compound	space group	measured	method	calculated widest band gap in the vicinity of the Fermi level [eV]	calculated occupied-unoccupied gap [eV]
Mg3N2	Ia-3	band gap = 2.8 eV (anti-bixbyite)	DD-r2SCANH	3.539	3.539